SmNiP [#194] | r2SCAN (remark: 4f moments left out) | magnetic moment per atom 0.0 μB per atom
thortveitite-type indium disilicate | r2SCANh | theoretical smallest direct gap 4.62 eV | theoretical E_g (with SOC) 4.59 eV | D_calc 5.05 g/cm3 | formation energy with respect to competing phases -26 meV atom⁻¹; vs experimental value: density 5112 kg/m³
FePd5 [Cmmm] | r2SCAN | magnetic moment per atom 0.9 μB per atom
(1 1 4)-oriented Sc3Cu4Ge4 surface [#71] | r2SCAN | surface energy 1.5 J m-2
(1 0 3)-oriented ThRh2Si2 surface [#139] | r2SCAN | surface energy 1.6 J m-2
ZnTiN2 (zinc titanium nitride) [#166], (10-14) face | r2SCAN | surface energy 1.0 J m-2
Cu4Al4MoO4(SO4)7 [#8] | r2SCANh | volume per atom 13 A^3/atom
BaMgSn2 [#62] | r2SCAN | volume per atom 32 A^3/atom
Si2Se [#59], orbitals: Se Si | r2SCAN+D4 | Se p-projected share of the lowest unoccupied states of the isolated monolayer 3 % | monolayer CBM Si(s) fraction 14 % | Si p-projected share of the lowest unoccupied states of the isolated monolayer 69 %
Pr7ScNb8O32 [#5] | HSE06 | volume per atom 13 A^3/atom
Sr4Au3Zn [Pmm2] | r2SCAN | D_calc 7.00 g/cm3 | formation energy with respect to competing phases 4 meV atom⁻¹ | atomisation energy per atom 3.03 eV/atom | total DOS at the Fermi energy 0.55 per eV per atom
SmRuGe [#129] | r2SCAN (remark: 4f moments left out) | magnetic moment per atom 0.0 μB per atom
Sr16V12O39 [#1] | r2SCAN+U | ΔE_f -3.0 eV/atom
(1 1 1)-oriented LiNb7O12 surface [#14] | r2SCAN (remark: perhaps lowered by a distortion) | surface energy 1.0 J m-2
(1 1 2)-oriented YMoN2 surface [#62] | r2SCAN | surface energy 1.9 J m-2
Cs2CdTe2 [Ibam], neutral Te vacancy, Te-rich | r2SCANh | energy of formation 2.9 eV
Mg2WO5 [#63] | r2SCAN | self-trapped electron level depth 1.19 eV | energy gain on self-trapping of an excess electron 0.38 eV | small electron polaron binding energy on a metal or metalloid site 0.38 eV
Nb4GaC3 [P63/mmc] | r2SCAN | ΔE_f -0.7 eV/atom
cubic double perovskite Ba2ZnUO6 | r2SCAN | shear modulus 50 GPa | Young's modulus E 133 GPa
Rb2Cr2O7 (rubidium dichromate) [#2] | r2SCAN | ΔE_f -2.0 eV/atom
ordered Ba0.5Sr0.5O [#166] | HSE06 | theoretical bandgap 4.0 eV
dolomite-type MgSn(BO3)2 | HSE06's gap, shifted by Allen-Heine-Cardona theory (r2SCAN) and a learned potential's expansion (of a structure that only it relaxed) | renormalized bandgap at room temperature with phonons from r²SCAN 4.95 eV
Cr8ZrMo7F48 [R-3] | r2SCAN+U | bulk modulus 29 GPa
Mg2Ir5SiB2 [#127] | PBEsol | magnetic moment per atom 0.0 μB per atom